{"formula": "C15H13N5O", "sg": "P-1", "xc": "r2SCAN+rVV10", "V/N [Å³ per atom]": 9}
{"formula": "Zn₂FeHf₆", "sg": "P6̄2m", "xc": "r2SCAN meta-GGA", "V/N [Å³ per atom]": 19}